Calculated properties

| formula | system | method | remark | result |
|---|---|---|---|---|
| zinc blende Si₀.₅Ge₀.₅ | Si vacancy (VSi), chemically ordered alloy, total spin moment of 1 μ_B in the +1 charge state and 0 μ_B in the 0 charge state | DD-r2SCAN | the spin is unsure; a lower electronic state was found; from an extrapolated curve; such values missed their lab check | reorganization energy in charge state +1, from the optimized geometry of charge state 0 0.19 eV; dimensionless Huang–Rhys coupling constant S for the defect relaxing in charge state +1 from its charge 0 geometry 23 |
| bare Co(0001) | reaction [C2H3O2]* + HfCl4 → Cl* + [C2H3O2]HfCl3* at a full inhibitor layer of acetic acid (bound by AcOH → C2H3O2* + ½ H2; 6.8 per nm²), 1.47 nm² cell | r2SCAN+rVV10 | not checked against measurements; the top may be a constrained point on the way into the layer | ΔE_TS (vs. separated reactants) -0.16 eV |
| a-InGaZnO₄ | Zn atom (neighbours O at 1.97, 2.02, 2.03 and 2.21 Å; H at 1.75 Å; nearest metal Zn at 2.85 Å; 1.75 Å from the defect) at interstitial H (charge -1; as H on metal; nearest metals Zn at 1.8 Å, In at 1.8 Å, In at 2.6 Å, In at 3.2 Å and Ga at 3.3 Å) | LAK ΔSCF on r2SCAN geometries | not checked against measurements; a learned potential made the glass; usually not the lowest form at this charge; includes a lasting rearrangement of the glass; without the cell's charged background, about 0.2 eV higher per unit of positive charge | Zn 2p core-level binding energy shift relative to the Zn average in the defect-free film -0.08 eV |
| unsupported (111) nanosheet comprising 5 cationic layers of orthorhombic Pca21-Hf₀.₅Zr₀.₅O₂ | polar axis along c, alternating Hf and Zr planes, 2 OH⁻ adsorbed on the positive surface and 2 H⁺ on the negative surface per 45 Å² cell | r2SCAN+rVV10 | not checked against measurements; it may have no barrier to the lower form; only metastable | mean cation Bader charge Q_B in cation layer 1 from the positively polarised surface 2.64 e; mean cation Bader charge Q_B in cation layer 2 from the positively polarised surface 2.67 e; mean cation Bader charge Q_B in cation layer 3 from the positively polarised surface 2.67 e; mean cation Bader charge Q_B in cation layer 4 from the positively polarised surface 2.67 e; mean cation Bader charge Q_B in cation layer 5 from the positively polarised surface 2.64 e |
| dissociation of an isolated AlF(OH)₂ molecule into Al(OH)₂ and F⁻ upon capture of a free electron | - | r2SCAN-D4//ωB97X-D3(BJ) | not checked against measurements | 0 K thermochemical threshold energy 3.30 eV |
| a-InGaO (In:Ga = 2:1) | H atom (neighbours Ga at 1.60 Å (which has 3 O), Ga at 2.05 Å (4 O); nearest O at 2.52 and 2.69 Å) at an O vacancy holding one H (charge 0; as H on metal; the missing O was bonded to 2 In and 2 Ga; nearest metals Ga at 1.9 Å, Ga at 2.1 Å, In at 2.2 Å, In at 2.6 Å and Ga at 3.4 Å) | r²SCAN | not checked against measurements; a learned potential made the glass; it may ionize in a larger cell; this form is never the stable one in HSE06 | ¹H isotropic hyperfine coupling constant 34.5 MHz; principal ¹H hyperfine coupling constant of least magnitude 27.3 MHz; ¹H hyperfine coupling tensor principal component (intermediate in magnitude) 28.1 MHz; ¹H hyperfine coupling tensor principal component (largest in magnitude) 47.9 MHz |
| MoOI₄(ads) → MoOI₃(ads) + I(ads) on Si-terminated Mo₃Si(110) | - | r2SCAN+rVV10//rev-vdW-DF2 | the same calculation in rev-vdW-DF2 missed its lab check | activation energy from the adsorbed reactant 0.23 eV; apparent activation barrier, referenced to the gas-phase reactant -4.39 eV |
| wurtzite Ga0.75Sc0.25N with Y on 2.08% of the cation sites | stress-free, one quasi-random Ga35Sc12YN48 cell | GGA-PBEsol | not checked against measurements | lattice parameter a 3.281 Å; lattice constant c 5.205 Å |